First-principles data

When the reaction Cu(P(CH3)3)(acac)(g) + [AlI3]2(g) + 2 H2(g) → CuAl(s) + Al(acac)I2(g) + P(CH3)3(g) + 4 HI(g) (acac: acetylacetonate) is calculated with RPBE//rev-vdW-DF2 (remark: this method missed its lab check, putting depositions too far uphill), the electronic reaction energy is 1.69 eV, the reaction free energy with each gas at 1 bar (200 °C) is 0.21 eV, the reaction free energy with each gas at 1 bar (300 °C) is -0.06 eV and the reaction free energy with each gas at 1 bar (400 °C) is -0.32 eV.
We ran r²SCAN+rVV10//rev-vdW-DF2 on the reaction Ni(dmap)2(g) + 2 SiH4(g) → NiSi2(s) + Hdmap(g) + CH3N(CH3)CH2C(CH3)O(g) + 4 H2(g) (Hdmap: 1-dimethylamino-2-propanol, dmap: 1-dimethylamino-2-propoxide) (remark: this method missed its lab check, putting depositions too far uphill) and found that its electronic reaction energy is -1.07 eV, its reaction free energy with each gas at 1 bar (200 °C) is -3.37 eV, its reaction free energy with each gas at 1 bar (300 °C) is -3.80 eV and its reaction free energy with each gas at 1 bar (400 °C) is -4.25 eV.
We ran optB88-vdW//rev-vdW-DF2 on the reaction Ni(iPr-amd)2(g) + 1/3 Si3H8(g) → NiSi(s) + 2 CH3CH(CH3)NCHCH3(g) + 4/3 CH3CCH(g) + 2 HCN(g) + 11/3 H2(g) (iPr-amd: N,N'-diisopropylacetamidinate) (remark: this method missed its lab check, putting depositions too far uphill) and found that its electronic reaction energy is 5.73 eV, its reaction free energy with each gas at 1 bar (200 °C) is -0.82 eV, its reaction free energy with each gas at 1 bar (300 °C) is -1.97 eV and its reaction free energy with each gas at 1 bar (400 °C) is -3.12 eV.
When the reaction Cu(hfac)(cod)(g) + 3 [Al(CH3)2Cl]2(g) → CuAl2(s) + Al(hfac)(CH3)2(g) + 3 Al(CH3)Cl2(g) + cod(g) + 7/3 CH3CCH(g) + 35/6 H2(g) (cod: 1,5-cyclooctadiene, hfac: hexafluoroacetylacetonate) is calculated with r²SCAN+rVV10//rev-vdW-DF2 (remark: this method missed its lab check, putting depositions too far uphill), the electronic reaction energy is 9.68 eV, the reaction free energy with each gas at 1 bar (200 °C) is 2.70 eV, the reaction free energy with each gas at 1 bar (300 °C) is 1.49 eV and the reaction free energy with each gas at 1 bar (400 °C) is 0.29 eV.
When the reaction Hf(N(CH3)2)3Cp(g) + SiH3N(CH3)2(g) → HfSi(s) + CH3NCH2(g) + 4 C2H4(g) + 3 HCN(g) + 4 H2(g) is calculated with r²SCAN+rVV10//rev-vdW-DF2 (remark: this method missed its lab check, putting depositions too far uphill), the electronic reaction energy is 10.54 eV, the reaction free energy with each gas at 1 bar (200 °C) is 2.52 eV, the reaction free energy with each gas at 1 bar (300 °C) is 1.09 eV and the reaction free energy with each gas at 1 bar (400 °C) is -0.34 eV.
When the reaction RuCp2(g) + 8/3 HCHO(g) → Ru(s) + 5 C2H2(g) + 8/3 CO(g) + 8/3 H2(g) is calculated with optB88-vdW//rev-vdW-DF2 (remark: this method missed its lab check, putting depositions too far uphill), the electronic reaction energy is 11.18 eV, the reaction free energy with each gas at 1 bar (200 °C) is 5.30 eV, the reaction free energy with each gas at 1 bar (300 °C) is 4.26 eV and the reaction free energy with each gas at 1 bar (400 °C) is 3.21 eV.
We ran RPBE//rev-vdW-DF2 on the reaction Ni(dmap)2(g) + 2 BH3(g) → Ni(s) + 2 BH2OCH(CH2N(CH3)2)(CH3)(g) + H2(g) (dmap: 1-dimethylamino-2-propoxide) (remark: this method missed its lab check, putting depositions too far uphill) and found that its electronic reaction energy is -4.36 eV, its reaction free energy with each gas at 1 bar (200 °C) is -4.19 eV, its reaction free energy with each gas at 1 bar (300 °C) is -4.18 eV and its reaction free energy with each gas at 1 bar (400 °C) is -4.16 eV.
We ran rev-vdW-DF2 on the reaction Sc(Me-amd)Cp2(g) + 5/2 [AlI3]2(g) + 6 H2(g) → Al3Sc(s) + 2 AlCp(g) + CH3NCCH2(g) + HCN(g) + 15 HI(g) (Me-amd: N,N'-dimethylacetamidinate) (remark: this method missed its lab check, putting depositions too far uphill) and found that its electronic reaction energy is 23.50 eV, its reaction free energy with each gas at 1 bar (200 °C) is 15.64 eV, its reaction free energy with each gas at 1 bar (300 °C) is 14.23 eV and its reaction free energy with each gas at 1 bar (400 °C) is 12.83 eV.
We ran rev-vdW-DF2 on the reaction Co(iPr-amd)2(g) + 2/3 Si3H8(g) → CoSi2(s) + 2 CH3CH(CH3)NCCH2(g) + 2 CH3CN(g) + C2H4(g) + 17/3 H2(g) (iPr-amd: N,N'-diisopropylacetamidinate) (remark: this method missed its lab check, putting depositions too far uphill) and found that its electronic reaction energy is 4.32 eV, its reaction free energy with each gas at 1 bar (200 °C) is -3.00 eV, its reaction free energy with each gas at 1 bar (300 °C) is -4.29 eV and its reaction free energy with each gas at 1 bar (400 °C) is -5.57 eV.
We ran rev-vdW-DF2 on the reaction 10/3 ZrAl3(s) + ZrF4(g) → 13/3 ZrAl2(s) + 4/3 AlF3(s) (remark: this method missed its lab check, putting depositions too far uphill) and found that its electronic reaction energy is -2.76 eV, its reaction free energy with each gas at 1 bar (200 °C) is -1.52 eV, its reaction free energy with each gas at 1 bar (300 °C) is -1.28 eV and its reaction free energy with each gas at 1 bar (400 °C) is -1.04 eV.
When the reaction 5 Ni(tmeda)Cl2(g) + 13/2 [Al(N(CH3)2)3]2(g) → Ni5Al3(s) + 10 Al(N(CH3)2)2Cl(g) + 5 tmeda(g) + 19 CH3NCH2(g) + 19/2 H2(g) (tmeda: tetramethylethylenediamine) is calculated with r²SCAN+rVV10//rev-vdW-DF2 (remark: this method missed its lab check, putting depositions too far uphill), the electronic reaction energy is 34.70 eV, the reaction free energy with each gas at 1 bar (200 °C) is 4.37 eV, the reaction free energy with each gas at 1 bar (300 °C) is -1.06 eV and the reaction free energy with each gas at 1 bar (400 °C) is -6.49 eV.
When ScBr3(g) + 5/6 Si3H8(g) → ScSi(s) + 3/2 SiBr2(g) + 10/3 H2(g) is calculated with r²SCAN+rVV10//rev-vdW-DF2 (remark: this method missed its lab check, putting depositions too far uphill), the electronic reaction energy is 2.60 eV, the reaction free energy with each gas at 1 bar (200 °C) is 0.95 eV, the reaction free energy with each gas at 1 bar (300 °C) is 0.65 eV and the reaction free energy with each gas at 1 bar (400 °C) is 0.35 eV.
We ran RPBE//rev-vdW-DF2 on the reaction 21/2 [AlH(CH3)2]2(g) + 9/4 [CuCl]4(g) → Cu9Al4(s) + 8 Al(CH3)3(g) + 9 Al(CH3)2Cl(g) + 21/2 H2(g) (remark: this method missed its lab check, putting depositions too far uphill) and found that its electronic reaction energy is -6.82 eV, its reaction free energy with each gas at 1 bar (200 °C) is -17.37 eV, its reaction free energy with each gas at 1 bar (300 °C) is -19.40 eV and its reaction free energy with each gas at 1 bar (400 °C) is -21.42 eV.
We ran rev-vdW-DF2 on the reaction Ti(CH3)Cl3(g) + Si2Cl6(g) + 5 H2(g) → TiSi2(s) + CH4(g) + 9 HCl(g) (remark: this method missed its lab check, putting depositions too far uphill) and found that its electronic reaction energy is 5.60 eV, its reaction free energy with each gas at 1 bar (200 °C) is 3.70 eV, its reaction free energy with each gas at 1 bar (300 °C) is 3.29 eV and its reaction free energy with each gas at 1 bar (400 °C) is 2.89 eV.
We ran rev-vdW-DF2 on the reaction 2 MoF6(g) + 4 (CH3)3CNH2(g) → Mo2N(s) + 4 CH3C(CH2)CH3(g) + 3/2 N2(g) + 12 HF(g) (remark: this method missed its lab check, putting depositions too far uphill) and found that its electronic reaction energy is 7.88 eV, its reaction free energy with each gas at 1 bar (200 °C) is -1.08 eV, its reaction free energy with each gas at 1 bar (300 °C) is -2.76 eV and its reaction free energy with each gas at 1 bar (400 °C) is -4.45 eV.
When the reaction Ir(acac)3(g) + 5/4 CH3OH(g) → Ir(s) + 4 CH3CHO(g) + 5/2 C2H4(g) + 13/4 CO(g) (acac: acetylacetonate) is calculated with RPBE//rev-vdW-DF2 (remark: this method missed its lab check, putting depositions too far uphill), the electronic reaction energy is 3.89 eV, the reaction free energy with each gas at 1 bar (200 °C) is -2.95 eV, the reaction free energy with each gas at 1 bar (300 °C) is -4.21 eV and the reaction free energy with each gas at 1 bar (400 °C) is -5.46 eV.
When the reaction W((CH3)3CN)2(N(CH3)2)2(g) + 5 chd(g) → W(s) + 5 cyclo[CH2CH2CH2CH2CHCH](g) + 2 CH3C(CH2)CH3(g) + 4 HCN(g) (chd: 1,3-cyclohexadiene) is calculated with optB88-vdW//rev-vdW-DF2 (remark: this method missed its lab check, putting depositions too far uphill), the electronic reaction energy is 2.79 eV, the reaction free energy with each gas at 1 bar (200 °C) is -1.09 eV, the reaction free energy with each gas at 1 bar (300 °C) is -1.83 eV and the reaction free energy with each gas at 1 bar (400 °C) is -2.56 eV.
We ran optB88-vdW//rev-vdW-DF2 on the reaction Co(tmeda)Cl2(g) + CH3CH2OH(g) → Co(s) + tmeda(g) + CH3CHO(g) + 2 HCl(g) (tmeda: tetramethylethylenediamine) (remark: this method missed its lab check, putting depositions too far uphill) and found that its electronic reaction energy is 1.73 eV, its reaction free energy with each gas at 1 bar (200 °C) is 0.04 eV, its reaction free energy with each gas at 1 bar (300 °C) is -0.24 eV and its reaction free energy with each gas at 1 bar (400 °C) is -0.52 eV.
We ran optB88-vdW//rev-vdW-DF2 on the reaction Mo(PhMe)2(g) + chd(g) → Mo(s) + cyclo[CH2CH2CH2CH2CHCH](g) + 7/3 C6H6(g) (chd: 1,3-cyclohexadiene) (remark: this method missed its lab check, putting depositions too far uphill) and found that its electronic reaction energy is -1.69 eV, its reaction free energy with each gas at 1 bar (200 °C) is -2.54 eV, its reaction free energy with each gas at 1 bar (300 °C) is -2.72 eV and its reaction free energy with each gas at 1 bar (400 °C) is -2.89 eV.
We ran RPBE//rev-vdW-DF2 on the reaction Ni(iPr-amd)2(g) + 5/2 [AlH(CH3)2]2(g) → NiAl3(s) + 2 Al(iPr-amd)(CH3)2(g) + CH3(g) + 5 CH4(g) (iPr-amd: N,N'-diisopropylacetamidinate) (remark: this method missed its lab check, putting depositions too far uphill) and found that its electronic reaction energy is -6.22 eV, its reaction free energy with each gas at 1 bar (200 °C) is -8.43 eV, its reaction free energy with each gas at 1 bar (300 °C) is -8.92 eV and its reaction free energy with each gas at 1 bar (400 °C) is -9.40 eV.
When the reaction RhCp(CO)2(g) + 25/2 O3(g) → Rh(s) + 5 CO2(g) + 2 CO(g) + 25/2 O2(g) + 5/2 H2O(g) is calculated with rev-vdW-DF2 (remark: this method missed its lab check, putting depositions too far uphill), the electronic reaction energy is -41.46 eV, the reaction free energy with each gas at 1 bar (200 °C) is -47.09 eV, the reaction free energy with each gas at 1 bar (300 °C) is -48.30 eV and the reaction free energy with each gas at 1 bar (400 °C) is -49.47 eV.
We ran r²SCAN+rVV10//rev-vdW-DF2 on the reaction 5 Mo(N(CH3)2)4(g) + 3/2 Si2H6(g) → Mo5Si3(s) + 29/2 HN(CH3)2(g) + 11/2 CH3NCH2(g) (remark: this method missed its lab check, putting depositions too far uphill) and found that its electronic reaction energy is -5.38 eV, its reaction free energy with each gas at 1 bar (200 °C) is -14.82 eV, its reaction free energy with each gas at 1 bar (300 °C) is -16.84 eV and its reaction free energy with each gas at 1 bar (400 °C) is -18.82 eV.
We ran rev-vdW-DF2 on the reaction Cu(hfac)2(g) + 14 (CH3)2NNH2(g) → Cu(s) + 14 CH3NCH2(g) + 6 HCN(g) + 4 CO(g) + 13 H2(g) + 4 N2(g) + 12 HF(g) (hfac: hexafluoroacetylacetonate) (remark: this method missed its lab check, putting depositions too far uphill) and found that its electronic reaction energy is 12.47 eV, its reaction free energy with each gas at 1 bar (200 °C) is -20.06 eV, its reaction free energy with each gas at 1 bar (300 °C) is -25.72 eV and its reaction free energy with each gas at 1 bar (400 °C) is -31.44 eV.
When the reaction Mo5Si3(s) + Mo(CO)6(g) → 3 SiO2(s) + 6 MoC(s) is calculated with optB88-vdW//rev-vdW-DF2 (remark: this method missed its lab check, putting depositions too far uphill), the electronic reaction energy is -16.90 eV, the reaction free energy with each gas at 1 bar (200 °C) is -14.82 eV, the reaction free energy with each gas at 1 bar (300 °C) is -14.37 eV and the reaction free energy with each gas at 1 bar (400 °C) is -13.93 eV.